## clean (110) facet of Mo, MoO2Cl2 adsorbed on a full inhibitor layer of iodoethane (bound by EtI → C2H5* + I*; 2.6 per nm²), less one molecule per cell,, cell footprint 1.54 nm², gas pressure set to 10 Pa
transition-state theory on r2SCAN+rVV10 results
remark: not checked against measurements; with estimated vibrations
log10 of the equilibrium fractional coverage by the intact molecule, ignoring reactions (400 °C): 0.0

## amorphous Si3N4 with 4.3 NH2 and 4.3 NH per nm², bis(cyclopentadienyl)nickel adsorbed, 1.16 nm² cell, gas at 10 Pa
transition-state theory on HSE06-D3(BJ)//r2SCAN+rVV10 results
remark: not checked against measurements; one patch of a glass that a learned potential made; the slab has a lower form
log10 of the equilibrium fractional coverage by the intact molecule, ignoring reactions (250 °C): -5.8

## OH-terminated amorphous SiO2 (4.1 OH nm⁻²), bis(ethylcyclopentadienyl)ruthenium adsorbed on a full inhibitor layer of benzoic acid (bound by PhCOOH + OH* → C7H5O2* + H2O; 3.4 per nm²), less one molecule per cell,, cell footprint 1.45 nm², gas pressure set to 10 Pa
transition-state theory on ωB97M-V//r2SCAN+rVV10 results
remark: not checked against measurements; one patch of a glass that a learned potential made; the slab has a lower form; with estimated vibrations
log10 of the equilibrium fractional coverage by the intact molecule, ignoring reactions (250 °C): -1.7

## OH-terminated amorphous HfO2 (6.7 OH nm⁻²), H2O adsorbed on a full inhibitor layer of HCOOH (bound by HCOOH + OH* → CHO2* + H2O; 6.7 per nm²), cell footprint 1.19 nm², gas pressure set to 10 Pa
transition-state theory on r2SCAN+rVV10 results
remark: this method missed its lab check on layers' densities and losses; one patch of a glass that a learned potential made
log10 of the equilibrium fractional coverage by the intact molecule, ignoring reactions (250 °C): -5.4

## bare W(110), (cyclopentadienyl)tris(dimethylamido)hafnium adsorbed on a full inhibitor layer of aniline (bound by aniline → C6H6N* + ½ H2; 2.7 per nm²), less one molecule per cell,, 1.48 nm² cell, gas at 10 Pa
transition-state theory on optB88-vdW//r2SCAN+rVV10 results
remark: not checked against measurements; its electronic state is in doubt; with estimated vibrations
log10 of the equilibrium fractional coverage by the intact molecule, ignoring reactions (250 °C): -3.8

## H-covered Ru(0001) (1 ML, fcc sites), methoxo(methyl)bis(methylcyclopentadienyl)hafnium adsorbed, cell footprint 1.01 nm², gas pressure set to 10 Pa
transition-state theory on r2SCAN+rVV10 results
remark: not checked against measurements; another reaction may be faster; crowded by its periodic images
log10 of the equilibrium fractional coverage by the intact molecule, ignoring reactions (250 °C): -6.7

## clean (111) facet of Cu, (tert-butylimido)tris(dimethylamido)tantalum adsorbed on a full inhibitor layer of aniline (bound by aniline → C6H6N* + ½ H2; 5.4 per nm²), cell footprint 1.48 nm², gas pressure set to 10 Pa
transition-state theory on optB88-vdW//r2SCAN+rVV10 results
remark: not checked against measurements; with estimated vibrations
log10 of the equilibrium fractional coverage by the intact molecule, ignoring reactions (250 °C): -7.9

## clean (111) facet of Pt, tetrakis(dimethylamido)hafnium adsorbed on a full inhibitor layer of butylphosphonic acid (bound by BuPO3H2 → PC4H10O3* + ½ H2; 4.8 per nm²), less one molecule per cell,, cell footprint 1.67 nm², gas pressure set to 10 Pa
transition-state theory on r2SCAN+rVV10 results
remark: not checked against measurements; the reference layer relaxed to a lower form; with estimated vibrations
log10 of the equilibrium fractional coverage by the intact molecule, ignoring reactions (250 °C): -5.7

## clean TiN(100) surface, MoCl5 adsorbed on a full inhibitor layer of phenylphosphonic acid (bound by PhPO3H2 → PC6H6O3* + ½ H2; 4.5 per nm²), less one molecule per cell,, cell footprint 1.78 nm², gas pressure set to 10 Pa
transition-state theory on optB88-vdW//r2SCAN+rVV10 results
remark: not checked against measurements; each molecule is taken to wait as the bound ion; the adsorbed precursor is ionized, so this holds only at about one per cell; with estimated vibrations
log10 of the equilibrium fractional coverage by the intact molecule, ignoring reactions (400 °C): -0.1

## wurtzite-type CoO(0001) surface with a bridging OH coverage of 5.7 nm⁻² (model of the native oxide of Co), MoO2Cl2 adsorbed on a full inhibitor layer of 3-hexyne (bound by hexyne + H* → C6H11*; 2.8 per nm²), less one molecule per cell,, cell footprint 1.40 nm², gas pressure set to 10 Pa
transition-state theory on optB88-vdW//r2SCAN+rVV10 results
remark: not checked against measurements; this method nearly closes the oxide's gap; with estimated vibrations
log10 of the equilibrium fractional coverage by the intact molecule, ignoring reactions (400 °C): 0.0

## amorphous MoO3 with 4.1 OH per nm² (a model of molybdenum's native oxide), carrying the product of Ru(cymene)(chd) → Ru(cymene)* + chd, H2 adsorbed, cell footprint 1.46 nm², gas pressure set to 10 Pa
transition-state theory on r2SCAN+rVV10 results
remark: not checked against measurements; includes a rearrangement of the surface; one patch of a glass that a learned potential made; the precursor's own reaction is doubtful
log10 of the equilibrium fractional coverage by the intact molecule, ignoring reactions (250 °C): -9.1

## Si(100)-2×1 fully covered by H–Si–Si–NH2 dimers with the same orientation along the row, HfCl4 adsorbed on a full inhibitor layer of butanethiol (bound by BuSH + NH2* → C4H9S* + NH3; 3.4 per nm²), less one molecule per cell,, cell footprint 1.18 nm², gas pressure set to 10 Pa
transition-state theory on rev-vdW-DF2//r2SCAN+rVV10 results
remark: not checked against measurements; with estimated vibrations
log10 of the equilibrium fractional coverage by the intact molecule, ignoring reactions (250 °C): -2.1